When the potassium thallium lead bromide K2TlPbBr6 [P21/c] is calculated with r²SCAN+rVV10, the nearest-neighbour Pb–Br distance is 2.96 Å, the nearest-neighbour Tl–Br distance is 2.96 Å and the nearest-neighbour K–Br distance is 3.27 Å. When ZrNiPdAl5 intermetallic [I4mm] is calculated with r2SCAN, the nearest-neighbour Ni–Al distance is 2.44 Å, the nearest-neighbour Pd–Al distance is 2.49 Å and the nearest-neighbour Zr–Al distance is 2.86 Å. We ran r2SCAN on the lanthanum cerium yttrium nitride LaCe2YN4 [P2/m] and found that its nearest-neighbour Ce–N distance is 2.47 Å, its nearest-neighbour Y–N distance is 2.51 Å and its nearest-neighbour La–N distance is 2.60 Å. We ran r²SCAN+U+rVV10 on the sodium thallium manganese chloride Na2TlMnCl8 [P-1] and found that its nearest-neighbour Mn–Cl distance is 2.27 Å, its nearest-neighbour Tl–Cl distance is 2.48 Å and its nearest-neighbour Na–Cl distance is 2.72 Å. We ran r2SCAN on the lithium cadmium fluoride LiCd4F10 [C2/m] and found that its smallest fluorine–fluorine separation d_min is 1.93 Å, its nearest-neighbour Li–F distance is 1.96 Å and its nearest-neighbour Cd–F distance is 2.33 Å. We ran r2SCAN on Ti2Rh3Ir3 intermetallic [Pmmm] and found that its nearest-neighbour Rh–Ir distance is 2.71 Å, its smallest rhodium–rhodium separation d_min is 2.71 Å and its nearest-neighbour Ti–Ir distance is 2.71 Å. When YCo4Al8 intermetallic [I4/mmm] is calculated with r2SCAN, the nearest-neighbour Co–Al distance is 2.49 Å, the smallest cobalt–cobalt separation d_min is 2.49 Å and the nearest-neighbour Y–Al distance is 2.94 Å. We ran r²SCAN+rVV10 on La4SiPS2 [P2/m] and found that its nearest-neighbour La–P distance is 2.99 Å, its nearest-neighbour La–Si distance is 2.99 Å and its nearest-neighbour La–S distance is 3.02 Å. We ran r2SCAN on AgZn6Ga5 intermetallic [Pmmm] and found that its smallest gallium–gallium separation d_min is 2.45 Å, its smallest zinc–zinc separation d_min is 2.46 Å, its nearest-neighbour Ag–Zn distance is 2.72 Å and its nearest-neighbour Zn–Ga distance is 2.72 Å. When LaCu3Zn [I4mm] is calculated with r2SCAN, the nearest-neighbour Cu–Zn distance is 2.42 Å, the smallest copper–copper separation d_min is 2.43 Å and the nearest-neighbour La–Cu distance is 3.15 Å. We ran r2SCAN on the calcium copper aluminum silicide Ca3CuAl3Si2 [P-62m] and found that its nearest-neighbour Al–Si distance is 2.69 Å, its nearest-neighbour Cu–Al distance is 2.72 Å and its nearest-neighbour Ca–Cu distance is 2.90 Å. We ran r2SCAN on BaLa7Mg5Nb3O24 [Cm] and found that its nearest-neighbour Nb–O distance is 1.94 Å, its nearest-neighbour Mg–O distance is 2.02 Å, its nearest-neighbour La–O distance is 2.25 Å and its nearest-neighbour Ba–O distance is 2.53 Å. When the sodium yttrium scandium sulfide Na3YSc2S6 [C2/m] is calculated with r2SCAN, the nearest-neighbour Sc–S distance is 2.61 Å, the nearest-neighbour Y–S distance is 2.72 Å and the nearest-neighbour Na–S distance is 2.81 Å. When the radium ruthenium arsenide RaRu2As2 [I4/mmm] is calculated with r2SCAN, the nearest-neighbour Ru–As distance is 2.42 Å and the nearest-neighbour Ra–As distance is 3.55 Å. We ran r²SCAN+rVV10 on the cesium titanium sulfide Cs4Ti3S14 [C2/c] and found that its smallest sulfur–sulfur separation d_min is 2.07 Å, its nearest-neighbour Ti–S distance is 2.28 Å and its nearest-neighbour Cs–S distance is 3.38 Å. When ZnIrSbO6 [P42nm] is calculated with r2SCAN, the nearest-neighbour Ir–O distance is 1.93 Å, the nearest-neighbour Sb–O distance is 1.99 Å and the nearest-neighbour Zn–O distance is 2.03 Å. When Ta2VMn3 intermetallic [P63/mmc] is calculated with r2SCAN, the smallest manganese–manganese separation d_min is 2.41 Å, the nearest-neighbour V–Mn distance is 2.49 Å and the nearest-neighbour Ta–Mn distance is 2.89 Å. When Sc6SnP2S3 [C2/m] is calculated with r2SCAN, the nearest-neighbour Sc–S distance is 2.58 Å, the nearest-neighbour Sc–P distance is 2.60 Å and the nearest-neighbour Sc–Sn distance is 2.80 Å. When the lithium gold carbide LiAuC2 [P-6m2] is calculated with r2SCAN, the smallest carbon–carbon separation d_min is 1.24 Å, the nearest-neighbour Au–C distance is 1.98 Å and the nearest-neighbour Li–C distance is 2.27 Å. We ran r2SCAN on hafnium oxide [C2/m] and found that its nearest-neighbour Hf–O distance is 1.91 Å. We ran r2SCAN on Ca2PdGa3 [P63/mmc] and found that its nearest-neighbour Pd–Ga distance is 2.70 Å and its nearest-neighbour Ca–Ga distance is 3.15 Å. When the platinum rhodium telluride PtRhTe4 [P2/m] is calculated with r²SCAN+rVV10, the nearest-neighbour Rh–Te distance is 2.64 Å and the nearest-neighbour Pt–Te distance is 2.69 Å. When Pd5SiBi [P4/mmm] is calculated with r2SCAN, the nearest-neighbour Pd–Si distance is 2.44 Å and the nearest-neighbour Pd–Bi distance is 2.83 Å. We ran r2SCAN on the francium sodium copper phosphide FrNa2Cu3P2 [R-3m] and found that its nearest-neighbour Cu–P distance is 2.25 Å, its nearest-neighbour Na–P distance is 3.01 Å and its nearest-neighbour Fr–P distance is 3.82 Å.